First-principles data

gas-phase reaction Ru(cyclo[CHCHCHCHN])(EtCp) + Si(NH2)4 → Ru(EtCp)(NH2) + Si(NH2)3(cyclo[NCHCHCHCH]), second reactant: a molecular model of an amino group; surface modeled: silicon nitride | ωB97M-V//ωB97X-D3(BJ) (remark: not checked against measurements) | transition-state enthalpy at 298 K (relative to the separated reactants, singlet path, step 1 of 2): 81.7 kJ/mol